At the scalar-relativistic MP2 level, a free pair of neutral helium and lithium atoms (lowest-energy state found, with respect to the isolated atoms) (remark: not checked against measurements) shows a potential energy of interaction with the atoms 1.2 Å apart of 1.421 eV, a potential energy of interaction with the atoms 1.3 Å apart of 0.974 eV, a potential energy of interaction with the atoms 1.4 Å apart of 0.703 eV, a potential energy of interaction with the atoms 1.5 Å apart of 0.539 eV, a potential energy of interaction with the atoms 1.6 Å apart of 0.436 eV and a potential energy of interaction with the atoms 1.8 Å apart of 0.324 eV.
At the PBE0-D3(BJ)//ωB97X-D3(BJ) level, the gas-phase dissociation SiF3(O2CH) → SiF3 + O2CH (remark: not checked against measurements) shows a ΔE_diss(0 K) of 5.13 eV.
At the r2SCAN-D4/SMD//B3LYP-D4 level, the aqueous cleavage of the Si-O bond of Si(CH(CH3)2)(OH)2-OSiH3 (a cluster model of a low-k film or a silane's monolayer) by HF (extra explicit waters: 3, etchant: 1 M, mechanism: associative) (remark: this method missed its lab check; the change with temperature is unreliable) shows a log10(k_Eyring/s⁻¹) per bond at 80 °C with 1 mol/L etchant of 2.3.
At the r2SCAN+rVV10 level, Al,F-codoped t-ZrO2 (P42/nmc) with 3.12% Al on the cation sublattice and 1.56% F on the anion sublattice (relaxed lattice parameters and positions (zero stress), one Zr31AlO63F SQS, no configurational averaging) (remark: this method missed its lab check) shows an energy difference from the polar Pca2_1 phase, E − E(Pca2_1) of 16.1 meV per formula unit.
According to HISS + transition-state theory with r2SCAN prefactors, interstitial H in amorphous Ga-Zn oxide (Ga:Zn = 5:1) (174-atom sample no. 8) (remark: a learned potential made the glass; the activation energy is too high, to judge by measurements) has a log₁₀(D / cm² s⁻¹) at 100 °C for EF = E_CBM, including trapping at q = -1 of -24.1, a log₁₀(D / cm² s⁻¹) at 200 °C for EF = E_CBM, including trapping at q = -1 of -19.2, a log₁₀(D / cm² s⁻¹) at 300 °C for EF = E_CBM, including trapping at q = -1 of -16.1 and a log₁₀(D / cm² s⁻¹) at 400 °C for EF = E_CBM, including trapping at q = -1 of -13.8.
At the PBEsol on r2SCAN+rVV10 geometries level, a freestanding HfO2 membrane with (-111) faces and 6 cation layers, derived from the monoclinic P21/c polymorph (clean film with 2 Al on the Hf sublattice and 1 O vacancy per cell (A = 44 Å²), Al in the cation layer nearest the vacuum) (remark: not checked against measurements) shows a solution energy E_sol with respect to α-alumina and monoclinic HfO2 of 0.862 eV per Al and a change in E_vac(dopant side) − E_vac(far side) due to doping of 0.16 eV.
According to binary-encounter-Bethe (BEB) theory on Hartree-Fock orbitals with an ωB97M-V threshold, gaseous C2H5F (name: fluoroethane) (remark: not checked against measurements; its ionization threshold is unsure) has a ⟨σ_ion v⟩ for Maxwellian electrons at kT_e = 2 eV of 4e-17 m³/s, a ⟨σ_ion v⟩ for Maxwellian electrons at kT_e = 3 eV of 5e-16 m³/s, a ⟨σ_ion v⟩ for Maxwellian electrons at kT_e = 5 eV of 4.6e-15 m³/s and a ⟨σ_ion v⟩ for Maxwellian electrons at kT_e = 10 eV of 3.2e-14 m³/s.
According to RPBE, a B_i center in hexagonal ruthenium metal (#194) (remark: not checked against measurements) has a formation energy relative to the most stable B site of 0.00 eV.
At the LAK on r2SCAN geometries level, a Zn atom (with a share of the trapped electrons; neighbours O at 1.92, 2.09 and 2.11 Å; nearest metal Ga at 2.44 Å; 1.77 Å from the defect) at an O vacancy (charge 0; the missing O was bonded to 1 Ga and 2 Zn; nearest metals Ga at 1.4 Å, Zn at 1.8 Å, Zn at 1.9 Å, Ga at 2.9 Å and Ga at 3.0 Å) in a-InGaZnO4 model prepared by cooling at 3 K/ps (remark: such values missed their lab check; a learned potential made the glass) shows a ⁶⁷Zn quadrupole coupling constant (C_Q) of -17.3 MHz and an EFG asymmetry parameter η of 0.35.
According to optB88-vdW//rev-vdW-DF2, the reaction AlF2* → AlF* + F* on Al-terminated Al3Ta(110) (remark: this method puts whole depositions too far uphill) has a ΔE of reaction with adsorbates at infinite separation of 0.71 eV.
At the r2SCAN+rVV10//rev-vdW-DF2 level, the reaction Ti(CH3CH(CH3)O)3* → Ti(CH3CH(CH3)O)2* + CH3CH(CH3)O* on N/Ti-terminated TiN(100) (remark: the same calculation in rev-vdW-DF2 missed its lab check) shows an activation barrier relative to the adsorbed reactant of 1.27 eV.
At the RPBE//rev-vdW-DF2 level, CH3CC* + O* -> CH2CC* + OH* on Mo (321) shows a reaction barrier referenced to the separately adsorbed reactants of 1.48 eV.